Computed values

We ran DFT-r2SCAN on a (100)-oriented Zr4Co2In4Sn surface [P2/m] (terminated by a half layer of Sn over In) and found that its half the trace of the surface stress tensor (tensile positive) is 1.8 N/m.
We ran DFT-HSE06 on a random alloy of Hf0.875Mo0.125O2 [P21/c] and found that its theoretical bandgap energy is 3.10 eV.
When NiCr3(SO4)6 [R3] is calculated with DFT-r2SCAN, the theoretical band gap in the semiconducting spin channel is 3.46 eV.
We ran DFT-r2SCAN on the (010) surface of BiZn2VO6 [P-1] (ending in ZnO over O) and found that its E_SS − E_V (filled surface states) is 0.18 eV and its half the trace of the surface stress tensor (tensile positive) is -1.5 N/m.
When a substitutionally disordered alloy of LaVxFe1−xO3 (x = 0.25) [Pnma] is calculated with DFT-HSE06, the theoretical bandgap energy is 2.19 eV.
When diffusion of interstitial ruthenium in corundum Al2O3 (q = +1, unpaired electrons: 1) is calculated with DFT-r2SCAN, the migration energy barrier E_m parallel to the (0 0 1) plane is 2.81 eV and the upper bound to the energy barrier for migration in three dimensions is 2.85 eV.
We ran DFT-r2SCAN on a (001)-oriented V3Te4 surface [C2/m] (terminated by Te over VTe) and found that its Δz of surface Te (positive away from the slab center) is 0.08 Å.
When Zn on Ba's site in BaZnAsF [P4/nmm] is calculated with r2SCAN with HSE06 band edges, the spectral width of the emission at T = 300 K (h⁺ capture, initial q = -1) is 0.33 eV.
When Hf on La's site next to interstitial H in hexagonal La2O3 [P-3m1] is calculated with DFT-HSE06, the pairing energy ((Hf_La–H_i)^{••} formed from Hf_La^{•} + H_i^{•}, positive means attraction) is 0.40 eV and the pairing energy ((Hf_La–H_i)^{×} formed from Hf_La^{•} + H_i′, positive means attraction) is 0.37 eV.
We ran RPA+ on HSE06's orbitals on diffusion of interstitial oxygen in zinc-blende BAs (q = 0) (remark: In earlier runs, with structures that HSE06 relaxed itself, its barrier was 2.33 eV, so r2SCAN's may not suit this or the later methods; this method missed its lab check) and found that its ΔE_m for three-dimensional migration is 2.42 eV.
When a (010)-oriented monoclinic CoGe surface (terminated by CoGe over CoGe) is calculated with DFT-r2SCAN, the γ_surf is 1.78 J/m².
We ran r2SCAN+rVV10 on ordered MnTe0.5Se1.5 [P-3m1] and found that its layer height h from lowest to highest nucleus is 3.42 Å, its lattice strain on going from bulk to free-standing monolayer is -2.1 %, its interlayer spacing in the crystal is 5.77 Å and its closest interlayer contact distance is 3.44 Å.